DFT results

compound	symmetry	system	theory	remark	result
substitutional Cl at the O site in amorphous InGaZnO4 quenched at 3 K/ps	-	charge -1, as a chloride ion, with two electrons trapped near it, with Cl bonded to Ga at 2.50 Å, In at 2.52 Å, Zn at 2.53 Å, In at 2.73 Å	r²SCAN	a learned potential made the glass	highest harmonic frequency from a partial Hessian of the defect atoms only 267 cm^-1; atoms-in-molecules (AIM) charge on that chlorine atom -0.63 e
cubic MgO	Fm-3m	carbon atom occupying an oxygen lattice site, charge +1, spin 3/2, about Oh symmetry, nucleus: Mg with 5 O at 1.98 to 2.10 Å and 1 C at 2.25 Å, 2.25 Å from the atom with the most spin, mean of 6 alike	HSE06	-	e²qQ/h for ²⁵Mg 0.65 MHz; Voronoi spin population of the atom 0.045 electrons; l = 0 projected spin population in the atom's PAW sphere 0.001 electrons; p contribution to the site's PAW-sphere spin magnetisation 0.006 electrons; d-orbital spin population in the atom's PAW sphere 0.005 electrons
one W atom on free-standing monolayer h-BN with a divacancy	-	where it lands	r2SCAN+rVV10	this method missed its lab check	absolute out-of-plane displacement from the sheet mid-plane 0.80 Å
lone indium adatom on suspended monolayer 1H-WSe2 with one oxygen dopant replacing an Se atom of the upper face	-	at the highest point of the minimum-energy path through the sheet	r2SCAN+rVV10	-	structural deformation energy of the sheet 6.66 eV
amorphous In-Ga-Zn oxide (In:Ga:Zn = 4:2:3)	-	O atom (bonded to 2 In and 2 Zn; 2.74 Å from the defect) at interstitial H (charge -1; as a hydroxyl; nearest metals In at 2.3 Å, In at 2.5 Å, Zn at 2.5 Å, In at 2.6 Å and In at 2.8 Å)	r²SCAN	not checked against measurements; a learned potential made the glass; metals trap two of the electrons, and in HSE06 such forms are almost never as stable as charge +1; without the cell's charged background, about 0.2 eV higher per unit of positive charge; with the core hole its sign may differ	O 1s XPS binding energy shift (initial-state approximation) referenced to the mean of all O sites in the defect-free film -0.30 eV; initial-state O 1s core-level binding energy shift relative to the same atom in the defect-free structure 0.22 eV
*Al(CH3)Cl → *Al(CH3) + *Cl over Co(0001)	-	-	optB88-vdW//rev-vdW-DF2	the same calculation in rev-vdW-DF2 missed its lab check	reaction barrier measured from the adsorbed reactant 0.03 eV
clean ruthenium (0001) surface	-	reaction [C6H17N2Si]* + Ti(NMe2)4 → NMe2* + [C6H17N2Si]Ti(NMe2)3* (Ti(NMe2)4 = tetrakis(dimethylamido)titanium) at a full inhibitor layer of bis(dimethylamino)dimethylsilane (bound by SiMe2(NMe2)2 → SiC6H17N2* + ½ H2; 1.9 per nm²), 1.57 nm² periodic slab, gas held at 10 Pa	transition-state theory on rev-vdW-DF2//r2SCAN+rVV10	not checked against measurements; from a constrained structure, not a true saddle; the final products' energy is unknown; with estimated vibrations	log10 of net reaction events per site per second at 150 °C, disregarding competing reactions -37.4; log10 of net reaction events per site per second at 250 °C, disregarding competing reactions -31.6; log10 of net reaction events per site per second at 350 °C, disregarding competing reactions -27.6
the gas-phase dissociation PMe2(OSiMe3)⁺ → PMe2 + OSiMe3⁺ (rearranged)	-	-	ωB97M-V//ωB97X-D3(BJ)	not checked against measurements	dissociation energy at 0 K 2.84 eV
ZrO2 (polar orthorhombic, No. 29) doped with Al and Ta on 6.25% and 6.25% of the cation sites respectively	-	at zero stress, one Zr28Al2Ta2O64 SQS realization, spatially uniform switching, roles of polar and spacer layers exchanged	HSE06 on r2SCAN+rVV10 geometries	not checked against measurements; the band's highest image may be no saddle; may be too low, as this method's own top may lie elsewhere; another path to the same state is lower	transition-state energy for polarization switching, relative to the initial polar state 4.7 meV per formula unit
zircon (ZrSiO4)	-	yttrium atom occupying a zirconium lattice site, atoms exchanged with reservoirs of the pure elements	HSE06	a lower state may be missing; a hybrid suits this metal reservoir poorly; not checked against measurements	midgap formation energy 0.34 eV; energetically most favorable charge state, Fermi level halfway between VBM and CBM -1 e; formation energy in the +1 charge state with the Fermi level at the valence band maximum 2.77 eV; formation energy in the -1 charge state with the Fermi level at the valence band maximum 3.57 eV
gaseous AlCl(OSiH3)	-	name: chloro(siloxo)aluminium	B2GP-PLYP-D3(BJ)//ωB97X-D3(BJ)	not checked against measurements	vertical ionization potential 8.55 eV; adiabatic ionisation energy 7.41 eV; vertical electron affinity (VEA) 1.51 eV; EA_ad 2.04 eV; anion vertical detachment energy 2.65 eV
reaction 4 [Al(N(CH3)2)3]2(g) + TaI5(g) → Al3Ta(s) + 5 Al(N(CH3)2)2I(g) + 7 HN(CH3)2(g) + 7 CH3NCH2(g)	-	-	optB88-vdW//rev-vdW-DF2	this method missed its lab check, putting depositions too far uphill	E_elec(products) − E_elec(reactants) 17.99 eV; reaction free energy at 200 °C with each gas at 1 bar 5.15 eV; reaction free energy at 300 °C with each gas at 1 bar 2.67 eV; reaction free energy at 400 °C with each gas at 1 bar 0.21 eV
porous low-k organosilicate glass (SiCOH) with two methyl groups per three Si atoms (simulated as Si27C18O45H54)	-	reaction Si-O + H2 → Si-H + H-O of one molecule with one Si-O bond, min. found across such bonds	rev-vdW-DF2 on r2SCAN+rVV10 geometries	barely checked against measurements; the glass is a bond-switching model; probably about 0.2 eV too low, to judge by coupled cluster on molecules	saddle-point energy (isolated molecule + pristine glass taken as zero) 2.43 eV
SiO2 in the amorphous state	-	reaction Si-O + H2O → Si-OH + H-O of one molecule with one Si-O bond, transition state for one 1.63 Å Si–O bond chosen for a low TS energy, attacked Si bonded to 4 O, leaving O bonded to 2 Si with a bond angle of 117°	r2SCAN+rVV10	a learned potential made the glass; the attacked bond doesn't fully break	imaginary wavenumber ν̃‡ with the spectator glass atoms fixed 1036 cm^-1; separation between the Si under attack and the departing O 1.87 Å; interatomic distance from the attacked Si center to the O of the reacting molecule 1.76 Å; distance of the transferred hydrogen atom from the molecule's oxygen atom 1.22 Å; r(leaving O···transferred H) 1.21 Å
amorphous In-Ga-Zn oxide (In:Ga:Zn = 2:1:1)	-	Ga atom (bonded to 6 O; to 5 O without the defect; 2.83 Å from the defect) at interstitial H (charge +1; as a hydroxyl; nearest metals In at 2.6 Å, In at 2.8 Å, Ga at 2.8 Å, In at 2.9 Å and Ga at 3.1 Å)	HSE06 on r2SCAN geometries	such values missed their lab check; a learned potential made the glass; the sign means little, as η is near 1	C_Q (e²qQ/h) of ⁷¹Ga -4.3 MHz
W(110) with 3.5 F per nm² on its terrace	-	etch step *WF + *F → WF2(g) (the W is an adatom, and takes F from the terrace), 1.13 nm² cell	r2SCAN+rVV10	-	zero-point correction to the activation barrier -0.01 eV
Si(100)-(2×1), with one H on each dimer atom	-	etch step (*Si)2(*SiH)SiF + HF(g) + HF(g) → (*Si)(*SiH)SiF2 + *SiH + HF(g) (HF breaking the Si-Si back bond, with a second HF as the proton's relay), 1.18 nm² cell	r2SCAN+rVV10	-	ZPE correction to the activation energy from the adsorbed state -0.15 eV; ZPVE correction to the saddle-point energy relative to isolated reactants 0.00 eV; zero-point vibrational energy correction to the coadsorption energy of both reactants before reaction 0.15 eV; zero-point contribution to the reaction energy with reactants and products both at infinite separation 0.02 eV
vacant O site near the boundary between non-crystalline HfO2 and non-crystalline InGaZn4O7	-	6.7 Å into the amorphous InGaZn4O7 from interface 1, total charge +1, reaction: H in the O vacancy → the vacancy + H on a nearby anion	HSE06	one path at one site in one model; not checked against measurements	E_a,fwd 1.03 eV
the aqueous equilibrium [Ti(OH)4(H2O)2] + HF ⇌ [TiF(OH)3(H2O)2] + H2O	-	-	PBE0-D3(BJ)/SMD//B3LYP-D4 with 12 explicit outer waters	not checked against measurements, and ωB97M-V/SMD's mean absolute error on binding constants is 1.8 log units	log K at 25 °C 7.0
aqueous Si–N hydrolysis of the Si(NH2)2(OH)-NH2 cluster model of SiN_x with water as the attacking species	-	neat H₂O, associative path, 3 added explicit H₂O	PBE0-D3(BJ)/SMD//B3LYP-D4	this method missed its lab check; the change with temperature is unreliable; ωB97M-V's Si-N barriers are far below those from measured etch rates	per-bond log10 TST rate (rate in s⁻¹) in water alone at T = 80 °C 4.2; per-bond log10 TST rate (rate in s⁻¹) in water alone at T = 160 °C 4.2
Pbcn ZrO2 (110) slab in vacuum (4 cation layers)	-	indexed with a = 5.0 Å, b = 5.6 Å, c = 5.2 Å, no adsorbates	r2SCAN+rVV10	the same calculation in HSE06 missed its lab check; the Pbcn crystal isn't quite a minimum; it may have no barrier to the lower form; only metastable; the k-mesh can miss a band edge	mean bulk-based ionization potential (IP) of the top and bottom surfaces 6.60 eV
4H-SiC	-	manganese atom occupying a silicon lattice site, 4H polytype, charge 0, spin 3/2, on the hexagonal site of Si, about C3v symmetry, nucleus: C with 4 Si at 1.88 to 1.89 Å, 4.77 Å from the atom with the most spin, mean of 3 alike	PBEsol on HSE06 geometries	may be spin-contaminated	A_iso(¹³C) 3.47 MHz; dipolar part of the ¹³C hyperfine interaction, (A∥ − A_iso)/2 0.44 MHz; Voronoi spin population of the atom 0.009 electrons
O-for-N substitution in the TiN(001)/a-Ta2O5/TiN(001) stack (excess O: 5.2 nm⁻²)	-	outermost electrode layer at interface 1, site coordinated by 5 Ti, 8.6×10¹³ cm⁻²	LAK	one site in one model; only its sign was checked against measurements	change in n-type Schottky barrier height, ΔSBH_n (positive with rising EWF) -0.01 eV
gas-phase reaction CHBr3 → CBr3 + H	-	-	a collision-limit estimate on CCSD(T)//PBE0-D3(BJ)	not checked against measurements	maximum possible log10 k∞ at 200 °C, k∞ in s⁻¹ -26.4; maximum possible log10 k∞ at 300 °C, k∞ in s⁻¹ -18.8; maximum possible log10 k∞ at 400 °C, k∞ in s⁻¹ -13.5
ilmenite-structured AgTaO3	-	P-1, stress-free	r2SCAN+rVV10	not checked against measurements; the ilmenite-type cell's phonons weren't tested	shortest lattice parameter 5.348 Å; intermediate lattice parameter 5.348 Å; maximum cell edge length, max(a, b, c) 16.216 Å; cell volume divided by the number of formula units 66.93 Å³; max. displacement from ideal site 0.10 Å
isolated neutral Cl–Nb diatomic system	-	lowest state found, E(AB) − E(A) − E(B)	scalar-relativistic MP2	not checked against measurements	interatomic potential energy U(r) at r = 1.4 Å 18.32 eV; interatomic potential energy U(r) at r = 1.5 Å 10.24 eV; interatomic potential energy U(r) at r = 2 Å -3.729 eV
reaction Co(CH3CH(CH2)CH3)Cl* → Co(CH3C(CH2)CH3)Cl* + H* on Al/Co-terminated CoAl(110)	-	-	RPBE//rev-vdW-DF2	this method puts whole depositions too far uphill; the program warned about an electronic state	Δ_rE for separately adsorbed species -0.73 eV
amorphous HfO2 with 6.7 OH/nm²	-	tetrakis(dimethylamido)hafnium adsorbed on a full inhibitor layer of pyrrole (bound by pyrrole + OH* → C4H4N* + H2O; 3.3 per nm²), less one molecule per cell,, surface cell area 1.19 nm²	rev-vdW-DF2//r2SCAN+rVV10	not checked against measurements; one patch of a glass that a learned potential made	ΔE_ads for the molecularly adsorbed state (negative = stable) -0.92 eV
Si dangling-bond defect with one Si-O and two Si-Si back bonds near the interface between the HfO2/SiO2 gate dielectric and Si(001) (model 2)	-	0.5 Å into the Si from interface 1, the upper (001) face of Si against SiO2, total charge +1, reaction: Si-H + H on an anion → bare Si + H2	r2SCAN + transition-state theory with a kT/h prefactor	one path at one site in one model; the reactants have a lower arrangement; the same calculation in HSE06 missed its lab check	log10 of the ZPE-corrected forward rate constant in s⁻¹ at 125 °C 5.6; log10 of the ZPE-corrected forward rate constant in s⁻¹ at 400 °C 8.8
amorphous Ga-Zn-O with Ga:Zn = 1:2	-	Zn atom (bonded to 4 O; 2.78 Å from the defect) at an O vacancy (charge 0; the missing O was bonded to 2 Ga and 2 Zn; nearest metals Ga at 1.6 Å, Ga at 1.7 Å, Zn at 2.6 Å, Zn at 2.8 Å and Zn at 3.3 Å)	r²SCAN	not checked against measurements; a learned potential made the glass; includes a lasting rearrangement of the glass; with the core hole its sign may differ	Zn 1s XPS binding energy shift (initial-state approximation) referenced to the mean of all Zn sites in the defect-free film 0.27 eV; initial-state Zn 1s core-level binding energy shift relative to the same atom in the defect-free structure 0.14 eV
Al(N(CH3)2)I2/Al3Sc(111) (Al/Sc-terminated)	-	-	detailed balance with unit sticking on rev-vdW-DF2	this method missed its lab check on binding energies	log₁₀ of the desorption rate coefficient in s⁻¹ at 200 °C -6.9; log₁₀ of the desorption rate coefficient in s⁻¹ at 300 °C -2.6; log₁₀ of the desorption rate coefficient in s⁻¹ at 400 °C 0.3
gaseous Ni(EtCp)F	-	name: (ethylcyclopentadienyl)fluoronickel	PBE0-D3(BJ)//ωB97X-D3(BJ)	the singlet is spin-contaminated, so the true gap is probably about twice this	ΔE_elec(singlet − triplet) 0.49 eV